DFT results

formula, symmetry, functional, result, experimental value
CrWO4, Pc, DFT-HSE06, computed least direct gap 0.81 eV, -
LaSc2P3, P-3m1, DFT-r2SCAN, reflectance (450 nm) 38 %; reflectance (550 nm) 39 %; reflectance (633 nm) 38 %; reflectance (650 nm) 38 %, -
Tm5Sb3, P63/mcm, r²SCAN+rVV10, resistivity times mean free path along worst axis 31.0 ×10⁻¹⁶ Ω m²; spin polarisation of current 11 %, -
ScTiBe2Si2, P-3m1, DFT-r2SCAN, mean interband ε2 from 800 to 2500 nm 24, -
ScWN3, P21/m, DFT-r2SCAN, electron mass (along b) 0.56 m_e; electron mass (at 16° from the normal to the ab plane) 0.82 m_e; electron mass (at 16° from a) 1.3 m_e, -
CoBr2·6H2O, C2/m, r²SCAN+U+rVV10, density 2.57 g/cm³, density = 2460 kg/m³ (298 K)
Sm4GaSbS9, Aea2, r²SCAN shifted to the HSE06 gap, refractive index at 589 nm (along a) 2.92; refractive index at 589 nm (along b) 2.83; refractive index at 589 nm (along c) 2.75, -
HgZn2Te3, Cc, r²SCAN+rVV10, electron mass (at 12° from the normal to the bc plane) 0.081 m_e; electron mass (along b) 0.083 m_e; electron mass (at 12° from c) 0.087 m_e, -
La2NiCoO6, P21/c, r²SCAN+U, electron density of states mass 1.0 m_e; effective density of conduction states at 300 K 2.6e+19 per cm³; distance to the next conduction band of its spin 0.00 eV; distance to the conduction bottom of the other spin 0.99 eV; hole mass 0.70 m_e; hole density of states mass 1.1 m_e, -
YMnNiGe2, I-4m2, DFT-r2SCAN, nearest neighbours (Mn–Ge) 2.43 Å; nearest neighbours (Ni–Ge) 2.43 Å; nearest neighbours (Y–Ge) 3.11 Å, -
Ba5B4O10F2, C2/c, DFT-r2SCAN, bulk modulus 69 GPa, -
HfRu5Ga4, P4/mmm, DFT-r2SCAN, plasma frequency 5.44 eV; rms Fermi velocity 4.99 ×10⁵ m/s; resistivity times mean free path 9.72 ×10⁻¹⁶ Ω m²; lowest plasma frequency 3.82 eV; highest plasma frequency 6.09 eV; resistivity times mean free path along best axis 7.92 ×10⁻¹⁶ Ω m², -
KSrPTe4, P21/m, r²SCAN+rVV10, field gradient Vzz (K) 0.97 ×10²¹ V/m²; field gradient's asymmetry (K) 0.61; quadrupole coupling size (K) 1.41 MHz; highest NQR line (K) 0.747 MHz; field gradient Vzz (Sr) -2.57 ×10²¹ V/m²; field gradient's asymmetry (Sr) 0.90, -
AcPuO5H, C2/c, DFT-r2SCAN, electron density of states mass 11 m_e; effective density of conduction states at 300 K 9.1e+20 per cm³; distance to the next conduction band of its spin 0.18 eV; hole mass 18 m_e; hole density of states mass 12 m_e; effective density of valence states at 300 K 1e+21 per cm³, -
Sr3Pd4Bi2, C2/m, r²SCAN+rVV10, width of hyperbolic range 0.36 eV; mean interband ε2 from 800 to 2500 nm 19, -
NiAs-type cobalt monoantimonide, P63/mmc, DFT-r2SCAN, permittivity at 633 nm (ε1) -3.0; permittivity at 633 nm (ε2) 15, -
La3W2N6, I4/mmm, DFT-r2SCAN, permittivity at 633 nm (ε1) 3.8; permittivity at 633 nm (ε2) 2.7, -
CaMgAg4In2, R-3m, DFT-r2SCAN, states at the Fermi level 0.34 per eV per atom, -
Tl2Cd3Cl8, C2/m, r²SCAN+rVV10, field gradient Vzz (Tl) -7.45 ×10²¹ V/m²; field gradient's asymmetry (Tl) 0.28, -
Rb3HfF7, Cm, r²SCAN + spin-orbit coupling, valence spin splitting 9 meV; conduction spin splitting 0.00 meV, -
BaCaAg4In2, R-3m, DFT-r2SCAN, reflectance (450 nm) 51 %; reflectance (550 nm) 60 %; reflectance (633 nm) 70 %; reflectance (650 nm) 70 %, -
monofluorosilane (SiH3F), P21/c, r²SCAN+rVV10, mean Bader charge (Si) 2.94 e; mean Bader charge (H) -0.68 e; mean Bader charge (F) -0.89 e, -
Pd2PtAg5, Immm, DFT-r2SCAN, states at the Fermi level per eV per atom of its element (Pd 4d) 0.45; states at the Fermi level per eV per atom of its element (Pt 5d) 0.78; states at the Fermi level per eV per atom of its element (Ag 4d) 0.036, -
Cs2ThBr8, C2/m, r²SCAN+rVV10, mean Bader charge (Cs) 0.87 e; mean Bader charge (Th) 2.46 e; mean Bader charge (Br) -0.52 e, -
Ba2Ga3Al, Cm, DFT-r2SCAN, colour CIELAB (L*) 81; colour CIELAB (a*) 0.00; colour CIELAB (b*) -2; colour CIELAB (C*) 2, -
YRu2Ga2, I4/mmm, DFT-r2SCAN, absorption of a small sphere in water (400 to 700 nm) 17 μm²/μm³; absorption of a small sphere in water (700 to 1350 nm) 4.8 μm²/μm³, -
KTlWF6, P-31c, r²SCAN+U, hole mass (in the ab plane) 6.5 m_e; hole mass (along c) 4.8 m_e, -
C11H13N2O2PS, P-1, r²SCAN+rVV10, electron mass (at 13° from [1−1−1]) 14 m_e; electron mass (at 12° from [01−1]) 23 m_e; electron mass (at 5° from a) 48 m_e, -
Na2AuInI6, R3, r²SCAN+rVV10, volume 35.9 Å³/atom, -
Sr2Ni5Si4, C2/m, DFT-r2SCAN, nearest neighbours (Ni–Si) 2.20 Å; nearest neighbours (Ni–Ni) 2.41 Å; nearest neighbours (Sr–Si) 3.21 Å, -
CuZrSnS4, Imma, DFT-r2SCAN, interband ε2 (0.5 eV) 3.4; interband ε2 (0.75 eV) 1.0; interband ε2 (1 eV) 2.0; interband ε2 (1.25 eV) 5.2; interband ε2 (1.5 eV) 10; interband ε2 (2 eV) 6.6, -
SrMgRh, P4/nmm, DFT-r2SCAN, resistivity times mean free path along worst axis 25.0 ×10⁻¹⁶ Ω m², -